Relaxed structures from a DFT study of randomly placed Zr atoms on Ta sites in Ta (Im-3m); 12.0 per 100 lattice sites

They can include metastable forms, forms that only their symmetry keeps from distorting, and reference structures, such as a clean host or a free molecule. Many lattices were held, and may come from another functional. Learned potentials proposed many of the starting structures, and made any amorphous part.

A periodic cell (176 Ta and 24 Zr atoms), relaxed in PBEsol with the lattice free:
200
Lattice="-3.3117 -6.6127 -13.1877 3.3026 -13.2392 6.603 -14.8499 -1.6602 4.9356" pbc="T T T"
Ta -3.384 -6.664 -13.116
Ta -4.983 -8.27 -11.523
Ta -6.606 -9.917 -9.883
Ta -3.35 -9.934 -9.917
Ta -6.616 -6.62 -9.876
Ta -3.407 -6.622 -9.879
Zr -1.72 -14.906 -8.252
Ta -1.719 -11.541 -8.26
Ta -11.572 -8.255 -8.269
Ta -8.227 -8.236 -8.264
Ta -8.178 -11.588 -8.244
Ta -4.977 -11.571 -8.241
Ta -14.782 -8.345 -8.236
Ta -4.977 -8.26 -8.221
Zr -1.688 -8.263 -8.234
Ta -4.983 -4.96 -8.227
Ta -6.615 -16.586 -6.559
Zr -13.18 -13.214 -6.624
Ta -9.88 -13.24 -6.584
Ta -6.625 -13.204 -6.565
Ta -16.516 -9.914 -6.579
Ta -13.192 -9.925 -6.572
Zr -9.869 -9.918 -6.573
Ta -6.612 -9.911 -6.589
Ta -3.375 -9.937 -6.565
Ta -13.178 -6.627 -6.595
Ta -9.888 -6.629 -6.58
Ta -6.614 -6.618 -6.597
Ta -3.358 -6.578 -6.564
Ta -3.333 -16.628 -6.513
Ta -3.351 -13.161 -6.508
Ta -14.869 -14.872 -4.957
Ta -4.999 -8.277 -4.963
Ta -8.231 -4.995 -4.976
Ta -5 -4.929 -4.974
Ta -1.679 -4.863 -4.951
Ta -8.119 -18.274 -4.879
Ta -4.975 -18.227 -4.911
Ta -1.693 -18.214 -4.913
Ta -1.781 -14.96 -4.92
Ta -11.609 -14.861 -4.887
Ta -4.978 -14.889 -4.926
Ta -8.162 -14.816 -4.933
Ta -14.861 -11.578 -4.932
Ta -11.528 -11.59 -4.878
Ta -8.222 -11.613 -4.909
Ta -4.988 -11.573 -4.931
Ta -1.757 -11.521 -4.937
Ta -14.758 -8.278 -4.931
Ta -1.685 -8.336 -4.934
Ta -11.556 -8.241 -4.898
Ta -8.228 -8.23 -4.905
Ta -9.902 -19.866 -3.275
Ta -6.576 -19.878 -3.265
Ta -13.201 -16.578 -3.3
Zr -9.874 -16.563 -3.299
Ta -6.593 -16.552 -3.277
Ta -3.35 -16.577 -3.271
Ta -0.053 -16.52 -3.257
Ta -9.879 -13.252 -3.288
Zr -0.02 -13.273 -3.307
Ta -13.184 -13.21 -3.31
Ta -6.601 -13.233 -3.278
Ta -3.349 -13.24 -3.287
Ta -13.143 -9.959 -3.315
Ta -0.085 -10.02 -3.309
Ta -9.881 -9.925 -3.282
Ta -6.619 -9.92 -3.301
Ta -3.351 -9.909 -3.286
Ta -16.551 -6.582 -3.331
Ta -13.147 -6.583 -3.32
Ta -9.885 -6.604 -3.299
Ta -6.616 -6.613 -3.288
Zr -3.312 -6.605 -3.29
Ta -6.617 -3.305 -3.312
Ta -3.352 -3.321 -3.333
Ta -14.863 -11.665 -1.661
Ta -11.493 -11.615 -1.688
Ta -8.239 -11.587 -1.651
Ta -1.751 -11.534 -1.656
Ta -5.048 -8.327 -1.65
Ta -1.577 -8.334 -1.663
Ta -11.495 -8.227 -1.669
Ta -14.835 -4.964 -1.668
Ta -1.584 -4.867 -1.651
Zr -1.674 -1.651 -1.666
Ta -8.212 -18.26 -1.615
Ta -14.929 -18.17 -1.571
Ta -11.5 -18.183 -1.605
Ta -4.961 -18.219 -1.631
Ta -1.755 -14.962 -1.648
Zr -14.851 -14.891 -1.639
Ta -11.564 -14.888 -1.637
Ta -8.214 -14.869 -1.622
Ta -4.977 -14.896 -1.641
Ta -4.981 -11.576 -1.644
Ta -8.257 -8.267 -1.648
Zr -14.859 -8.215 -1.647
Ta -11.559 -4.983 -1.635
Ta -8.224 -4.976 -1.611
Ta -5.039 -4.889 -1.647
Zr -13.197 -19.881 0.045
Ta -13.122 -16.638 -0.001
Ta -9.872 -16.554 0.005
Ta -6.611 -16.558 -0.005
Ta -3.334 -16.556 -0.007
Ta -0.009 -16.545 -0.016
Ta -9.876 -13.255 -0.022
Zr -0.001 -13.251 -0.031
Ta -13.119 -13.183 0.013
Ta -6.606 -13.239 -0.011
Ta -3.324 -13.242 -0.028
Ta -0.027 -9.964 0.006
Zr -13.195 -9.95 -0.007
Ta -9.887 -9.93 -0.029
Ta -6.612 -9.932 -0.02
Ta -3.316 -9.915 -0.013
Ta -13.158 -6.569 0.015
Ta -9.88 -6.597 -0.013
Ta -6.612 -6.619 0.002
Zr -3.311 -6.614 -0.019
Ta -0.014 -6.564 0.01
Ta -9.904 -3.297 -0.014
Ta -6.601 -3.292 0.003
Ta -3.322 -3.331 0.027
Ta 0.038 -3.314 0.035
Ta -8.251 -18.236 1.622
Ta -1.659 -14.962 1.613
Ta -11.523 -14.913 1.628
Ta -8.249 -14.87 1.604
Ta -4.961 -14.888 1.569
Ta -11.44 -11.653 1.625
Ta -8.231 -11.592 1.627
Ta -4.993 -11.561 1.609
Ta -1.664 -11.527 1.617
Ta -8.243 -8.339 1.576
Ta -4.963 -8.341 1.635
Ta -14.926 -8.168 1.636
Ta -11.488 -8.212 1.578
Ta -14.807 -4.969 1.609
Ta -11.562 -4.919 1.619
Ta -8.249 -4.872 1.598
Ta -4.957 -4.899 1.647
Ta -11.488 -18.197 1.672
Ta 1.663 -14.919 1.655
Ta 1.65 -11.617 1.69
Ta -1.627 -8.294 1.652
Ta -1.642 -4.929 1.659
Ta -8.217 -1.674 1.669
Ta -4.944 -1.661 1.654
Ta -9.861 -13.293 3.246
Ta -13.146 -13.23 3.205
Ta 0.004 -10.014 3.217
Zr -13.223 -9.913 3.238
Ta -9.871 -9.899 3.239
Ta -0.008 -6.529 3.228
Ta -13.117 -16.629 3.277
Ta -9.88 -16.551 3.285
Zr -6.593 -16.532 3.303
Zr -3.296 -13.252 3.277
Ta -6.603 -13.234 3.288
Ta -0.038 -13.218 3.261
Ta -3.319 -9.954 3.26
Ta -6.588 -9.949 3.285
Ta -13.193 -6.604 3.287
Zr -9.901 -6.614 3.3
Zr -6.605 -6.619 3.307
Ta -3.319 -6.593 3.254
Ta -13.211 -3.304 3.292
Ta -9.892 -3.299 3.288
Ta -6.574 -3.293 3.303
Ta -11.541 -14.913 4.923
Ta -8.305 -14.881 4.943
Ta -8.311 -11.576 4.876
Ta -4.893 -11.543 4.901
Ta -8.247 -8.417 4.943
Ta -4.875 -8.286 4.94
Zr -1.651 -8.274 4.94
Ta -11.614 -4.88 4.947
Ta -8.238 -4.83 4.934
Ta -4.909 -14.918 4.997
Ta -1.632 -14.927 4.978
Zr -11.536 -11.599 4.952
Ta -1.618 -11.569 4.967
Ta 1.626 -11.605 4.958
Ta -11.596 -8.312 4.989
Ta -9.9 -16.544 6.582
Ta -9.885 -13.298 6.612
Zr -6.597 -13.224 6.604
Ta -3.273 -13.245 6.597
Ta -0.036 -13.225 6.643
Ta -13.255 -9.898 6.616
Ta -9.89 -9.908 6.629
Zr -6.571 -9.934 6.62
Ta -13.196 -6.608 6.591
Ta -11.553 -14.914 8.181
Ta -11.558 -11.598 8.183
Ta -8.253 -14.961 8.259
Ta -8.372 -11.598 8.269
Zr -9.938 -13.27 9.938

A periodic cell (176 Ta and 24 Zr atoms), relaxed in PBEsol with the lattice free:
200
Lattice="-0.0167 -6.6085 -13.2022 -13.1914 -6.6128 3.286 -6.6097 13.2314 -6.6165" pbc="T T T"
Zr -8.259 4.946 -18.189
Ta -16.528 -0.001 -16.521
Ta -13.255 0.031 -16.488
Ta -9.881 0.03 -16.486
Ta -13.217 3.326 -16.504
Ta -9.94 3.282 -16.484
Ta -6.585 3.28 -16.497
Ta -6.589 6.65 -16.495
Ta -8.259 4.968 -14.951
Ta -18.193 -1.622 -14.911
Ta -14.853 -1.605 -14.903
Ta -11.574 -1.634 -14.875
Ta -18.192 1.627 -14.866
Ta -14.849 1.646 -14.854
Ta -11.6 1.633 -14.894
Ta -8.231 1.631 -14.896
Ta -11.588 4.992 -14.901
Ta -8.287 -1.615 -14.828
Ta -4.926 -1.607 -14.83
Ta -5.001 1.621 -14.842
Zr -16.505 -3.307 -13.252
Ta -13.277 -6.561 -13.193
Ta -9.906 -6.548 -13.18
Ta -13.226 -3.277 -13.239
Ta -9.93 -3.271 -13.224
Ta -6.605 -3.271 -13.212
Ta -3.288 -3.283 -13.215
Ta -16.515 0.009 -13.235
Ta -13.23 0.008 -13.241
Ta -9.929 0.02 -13.229
Ta -6.613 0.015 -13.216
Ta -3.33 -0.008 -13.243
Ta -16.521 3.308 -13.247
Ta -13.22 3.31 -13.225
Zr -9.905 3.328 -13.219
Ta -6.612 3.31 -13.223
Ta -9.878 6.577 -13.187
Zr -6.618 6.614 -13.206
Ta -8.28 -1.561 -11.651
Ta -14.856 -8.253 -11.575
Ta -11.641 -8.193 -11.579
Ta -11.589 -4.958 -11.606
Ta -8.314 -4.978 -11.609
Ta -4.886 -4.955 -11.577
Ta -1.643 -4.963 -11.576
Ta -18.163 -1.645 -11.596
Ta -14.844 -1.61 -11.559
Ta -11.59 -1.61 -11.619
Ta -4.936 -1.6 -11.608
Ta -11.591 1.63 -11.567
Ta -18.135 1.692 -11.613
Ta -14.878 1.653 -11.597
Ta -4.976 1.672 -11.572
Ta -14.88 4.937 -11.596
Ta -4.926 -8.301 -11.53
Ta -8.214 -8.213 -11.527
Ta -14.836 -4.961 -11.549
Ta -8.231 1.636 -11.548
Ta -8.243 4.944 -11.478
Ta -4.936 4.93 -11.534
Ta -11.595 4.984 -11.538
Ta -8.261 8.274 -11.514
Ta -3.248 -3.333 -10.055
Ta -16.588 -3.289 -10.016
Ta -13.129 -3.278 -10.005
Zr -6.681 -3.281 -9.961
Ta -16.543 0.029 -9.96
Ta -13.184 0.033 -9.957
Ta -3.361 0.048 -9.958
Ta -13.23 3.223 -10.01
Ta -16.549 3.282 -9.966
Ta -13.212 6.666 -9.991
Ta -13.212 -9.912 -9.93
Zr -9.924 -9.918 -9.918
Ta -13.181 -6.631 -9.945
Ta -9.915 -6.618 -9.912
Ta -6.633 -6.638 -9.936
Ta -3.305 -6.607 -9.917
Zr -9.926 -3.285 -9.906
Ta -9.918 0.023 -9.925
Ta -6.638 0.041 -9.93
Ta -19.783 3.278 -9.888
Ta -9.889 3.285 -9.946
Ta -6.602 3.307 -9.914
Ta -9.873 6.635 -9.935
Ta -6.597 6.611 -9.907
Ta -6.591 9.923 -9.909
Ta -3.367 3.31 -9.83
Ta -14.846 -8.25 -8.294
Zr -14.849 -4.931 -8.289
Ta -1.675 -4.938 -8.28
Zr -14.866 -1.654 -8.286
Ta -14.886 1.644 -8.286
Ta -11.581 1.661 -8.292
Ta -8.277 1.695 -8.301
Ta -4.922 1.706 -8.285
Ta -18.162 4.943 -8.276
Zr -14.866 4.942 -8.272
Zr -11.59 4.934 -8.288
Ta -8.207 4.925 -8.3
Ta -4.956 4.963 -8.251
Ta -11.557 8.278 -8.268
Ta -8.208 8.296 -8.288
Ta -4.964 8.255 -8.254
Ta -11.589 -8.251 -8.249
Ta -8.234 -8.261 -8.243
Ta -11.587 -4.983 -8.249
Ta -8.279 -5.041 -8.197
Zr -4.935 -4.965 -8.24
Zr -4.923 -1.672 -8.227
Zr -1.668 -1.668 -8.249
Ta -11.59 -1.611 -8.245
Ta -8.323 -1.585 -8.201
Ta -18.116 1.683 -8.239
Ta -13.181 -9.942 -6.654
Ta -9.971 0.072 -6.661
Ta -9.928 9.889 -6.664
Ta -9.934 -6.654 -6.628
Ta -6.63 -6.664 -6.588
Ta -13.156 -6.624 -6.625
Ta -9.96 -3.332 -6.639
Ta -6.688 -3.349 -6.561
Ta -16.537 0.011 -6.592
Ta -13.214 0.038 -6.593
Zr -6.575 0.085 -6.586
Ta -13.28 3.16 -6.574
Ta -16.532 3.274 -6.582
Ta -9.836 3.256 -6.631
Ta -6.589 3.322 -6.606
Ta -3.295 3.325 -6.601
Ta -16.544 6.611 -6.588
Ta -6.597 6.598 -6.616
Ta -13.239 6.729 -6.566
Zr -9.855 6.652 -6.615
Ta -6.561 9.885 -6.65
Ta -3.23 -3.367 -6.456
Ta -13.131 -3.292 -6.541
Ta -3.276 0.073 -6.522
Ta -11.554 -8.294 -4.97
Ta -8.273 -5.053 -5.036
Ta -14.854 -4.955 -4.972
Ta -11.597 -5.018 -4.987
Ta -4.934 -4.993 -4.98
Ta -14.86 -1.652 -4.961
Ta -11.604 -1.598 -4.98
Ta -14.89 1.645 -4.954
Ta -11.569 1.678 -4.958
Zr -11.595 4.941 -4.954
Ta -18.15 4.95 -4.966
Ta -14.878 4.957 -4.955
Ta -8.232 4.956 -4.957
Ta -4.915 4.994 -4.984
Ta -14.801 8.215 -4.952
Ta -4.986 8.23 -5.005
Ta -4.862 -1.651 -4.945
Ta -1.628 -1.661 -4.926
Zr -8.339 -1.583 -4.948
Ta -8.323 1.695 -4.942
Ta -4.845 1.686 -4.929
Ta -11.572 8.324 -4.922
Ta -8.208 8.288 -4.936
Ta -13.186 -6.612 -3.293
Ta -9.942 -6.629 -3.342
Zr -9.941 -3.4 -3.297
Ta -13.244 -3.332 -3.344
Zr -6.599 -3.3 -3.294
Ta -3.275 -3.318 -3.291
Ta -16.491 -0.005 -3.32
Ta -13.255 0.042 -3.344
Ta -3.261 -0.001 -3.295
Ta -9.954 0.128 -3.306
Ta -6.541 0.059 -3.277
Ta -16.507 3.308 -3.315
Ta -13.271 3.289 -3.28
Ta -9.891 3.327 -3.288
Zr -6.567 3.314 -3.28
Ta -3.267 3.335 -3.303
Ta -6.586 6.61 -3.318
Ta -3.305 6.615 -3.313
Ta -14.829 -4.944 -1.656
Ta -4.863 -1.652 -1.666
Ta -14.848 -1.647 -1.666
Zr -11.588 -1.602 -1.659
Ta -8.272 -1.507 -1.685
Ta -14.834 1.625 -1.695
Ta -11.575 1.696 -1.66
Ta -4.832 1.682 -1.652
Ta -1.636 1.652 -1.653
Ta -11.639 -5.06 -1.646
Ta -8.218 -5.1 -1.626
Ta -1.63 -1.668 -1.645
Ta -8.324 1.688 -1.643
Ta -13.199 -6.642 -0.008
Ta -13.243 -3.333 0.01
Zr -9.867 -3.327 0.003
Ta -6.581 -3.304 -0.005
Zr -6.553 0.017 -0.024
Ta -3.295 0.017 -0.041
Ta -11.623 -5.023 1.633
Ta -13.16 -6.589 3.251

A periodic cell (176 Ta and 24 Zr atoms), relaxed in PBEsol with the lattice free:
200
Lattice="0.0025 -6.5975 13.2122 -0.0069 -13.1969 -6.607 16.5043 0.0056 0.006" pbc="T T T"
Zr 3.322 -13.211 -6.523
Ta 16.414 -13.174 -6.506
Ta 11.531 -11.577 -4.895
Ta 1.653 -11.459 -4.906
Ta 4.965 -11.5 -4.894
Zr 8.244 -11.543 -4.943
Ta 14.824 -11.535 -4.919
Zr 0.022 -13.196 -3.3
Ta 3.313 -13.191 -3.289
Ta 6.564 -13.217 -3.258
Ta 9.908 -13.225 -3.266
Ta 13.192 -13.201 -3.295
Ta 3.307 -9.864 -3.26
Ta 13.19 -9.893 -3.274
Ta 16.492 -9.869 -3.257
Ta 9.919 -9.849 -3.258
Ta 6.619 -6.589 -3.269
Ta 9.894 -6.584 -3.268
Ta 13.184 -6.583 -3.261
Ta 6.587 -9.86 -3.246
Ta 3.341 -6.619 -3.226
Ta 16.477 -6.601 -3.225
Ta 1.695 -14.879 -1.652
Ta 4.943 -14.85 -1.661
Ta 8.23 -14.832 -1.682
Ta 11.513 -14.825 -1.693
Ta 14.86 -14.833 -1.661
Ta 11.536 -11.544 -1.662
Ta 1.695 -11.506 -1.623
Ta 4.953 -11.528 -1.649
Ta 8.246 -11.543 -1.642
Ta 14.818 -11.512 -1.628
Ta 1.658 -8.231 -1.624
Ta 4.964 -8.23 -1.625
Ta 8.252 -8.23 -1.643
Ta 11.536 -8.234 -1.637
Ta 14.836 -8.236 -1.634
Ta 1.615 -4.98 -1.597
Ta 5.013 -4.976 -1.594
Ta 8.266 -4.945 -1.624
Ta 11.53 -4.935 -1.628
Ta 14.824 -4.946 -1.613
Ta 0.023 -13.19 -0.036
Ta 3.308 -13.188 -0.033
Ta 6.567 -13.158 -0.039
Ta 9.922 -13.169 -0.045
Ta 13.184 -13.184 -0.028
Ta 0.044 -9.915 -0.045
Ta 3.318 -9.878 0.009
Ta 6.599 -9.884 -0.007
Ta 9.874 -9.893 -0.018
Ta 13.161 -9.918 -0.038
Ta 0.024 -6.569 -0.02
Ta 3.311 -6.591 0.008
Ta 6.618 -6.599 0.013
Ta 9.891 -6.589 0.008
Ta 13.15 -6.559 -0.028
Ta 3.344 -3.339 0.039
Ta 6.613 -3.308 0.033
Ta 9.898 -3.289 0.023
Ta 13.177 -3.301 0.024
Ta 16.472 -3.322 0.036
Ta 6.568 -0.025 0.008
Ta 9.938 -0.033 0
Ta 13.192 -0.013 0.026
Ta 1.696 -14.825 1.575
Ta 4.92 -14.816 1.589
Zr 8.258 -14.832 1.623
Ta 11.465 -14.842 1.642
Ta 14.897 -14.777 1.563
Ta 1.673 -11.539 1.617
Ta 4.949 -11.541 1.625
Ta 8.238 -11.539 1.627
Ta 11.519 -11.506 1.594
Ta 14.88 -11.537 1.582
Ta 11.505 -8.282 1.595
Zr 14.863 -8.258 1.62
Ta 1.662 -8.245 1.638
Ta 4.956 -8.237 1.638
Ta 8.245 -8.245 1.631
Ta 1.662 -4.952 1.649
Ta 8.243 -4.942 1.647
Ta 11.503 -4.909 1.623
Ta 14.885 -4.899 1.622
Ta 4.966 -4.955 1.656
Ta 1.651 -1.735 1.669
Ta 4.992 -1.688 1.705
Ta 8.249 -1.654 1.672
Ta 14.819 -1.685 1.657
Ta 11.544 -1.642 1.665
Ta 3.323 -16.471 3.246
Zr 16.481 -16.485 3.219
Ta 0.052 -13.178 3.201
Ta 16.457 -9.956 3.246
Ta 3.376 -9.9 3.222
Ta 9.868 -9.918 3.247
Ta 9.84 -6.58 3.245
Zr 6.568 -16.569 3.286
Ta 13.184 -16.512 3.296
Ta 3.332 -13.224 3.251
Zr 13.182 -13.179 3.281
Ta 6.515 -13.118 3.285
Ta 9.946 -13.112 3.275
Ta 13.2 -9.979 3.282
Ta 6.607 -9.887 3.263
Ta 3.331 -6.582 3.261
Ta 6.599 -6.605 3.279
Ta 0.035 -6.547 3.289
Zr 13.201 -6.526 3.3
Ta 0.014 -3.312 3.303
Ta 3.316 -3.31 3.291
Ta 6.6 -3.306 3.305
Ta 9.884 -3.291 3.285
Ta 13.197 -3.286 3.299
Ta 9.927 -16.56 3.357
Zr 1.641 -18.122 4.948
Ta 11.5 -14.889 4.902
Ta 4.934 -14.847 4.941
Zr 1.644 -11.537 4.942
Ta 4.996 -11.504 4.917
Ta 8.23 -11.508 4.903
Ta 11.536 -11.466 4.949
Zr 1.661 -8.275 4.949
Ta 8.234 -8.263 4.924
Ta 4.978 -8.239 4.922
Ta 4.942 -4.966 4.92
Ta 8.226 -4.959 4.917
Ta 1.68 -4.948 4.932
Ta 11.453 -4.939 4.924
Ta 14.948 -4.942 4.941
Ta 4.927 -18.15 4.971
Ta 11.557 -18.16 4.976
Ta 14.836 -18.224 4.964
Ta 1.662 -14.852 4.96
Zr 8.234 -14.832 4.984
Zr 14.928 -14.797 4.991
Ta 14.873 -11.523 4.996
Zr 11.525 -8.264 4.96
Ta 14.884 -8.291 4.973
Ta 8.242 -18.156 5.052
Ta 6.562 -3.327 6.535
Ta 9.863 -3.303 6.498
Ta 6.504 -16.487 6.628
Ta 9.97 -16.5 6.638
Zr 13.183 -16.474 6.628
Zr 3.342 -13.207 6.648
Ta 6.575 -13.164 6.637
Zr 9.945 -13.168 6.635
Ta 6.623 -9.893 6.591
Ta 9.853 -9.922 6.639
Ta 13.215 -9.93 6.644
Ta 3.463 -9.84 6.641
Ta 3.345 -6.593 6.603
Ta 6.604 -6.607 6.568
Ta 9.804 -6.616 6.568
Ta 13.278 -6.62 6.588
Ta 16.481 -6.577 6.616
Ta 0.037 -3.3 6.575
Ta 3.315 -3.309 6.573
Zr 13.22 -3.278 6.57
Ta 0.016 -16.497 6.728
Ta 3.321 -16.443 6.658
Ta 16.467 -13.23 6.694
Ta 13.168 -13.136 6.682
Ta 16.381 -9.857 6.67
Ta 8.228 -8.282 8.221
Ta 11.558 -8.293 8.239
Ta 1.624 -8.207 8.233
Ta 5.025 -8.219 8.228
Ta 1.699 -5.003 8.198
Ta 4.928 -4.979 8.191
Ta 8.236 -4.971 8.16
Zr 11.538 -4.996 8.21
Ta 14.85 -5.018 8.248
Ta 1.629 -14.853 8.346
Ta 4.989 -14.856 8.332
Ta 8.225 -14.852 8.318
Ta 14.863 -14.804 8.346
Zr 1.61 -11.503 8.29
Ta 5.067 -11.545 8.284
Ta 8.23 -11.519 8.306
Ta 11.566 -11.5 8.33
Ta 14.828 -11.548 8.309
Ta 14.819 -8.247 8.267
Ta 11.552 -14.831 8.364
Ta 3.393 -6.589 9.834
Ta 16.434 -6.608 9.847
Zr 3.364 -9.893 9.935
Ta 6.641 -9.888 9.935
Ta 9.903 -9.9 9.932
Ta 13.189 -9.887 9.948
Ta 16.382 -9.886 9.935
Ta 6.605 -6.607 9.909
Zr 9.849 -6.631 9.939
Ta 13.211 -6.648 9.94
Ta 8.226 -8.286 11.628
Ta 11.569 -8.276 11.605
Zr 1.594 -8.236 11.563
Ta 5.05 -8.237 11.585
Ta 14.822 -8.241 11.597
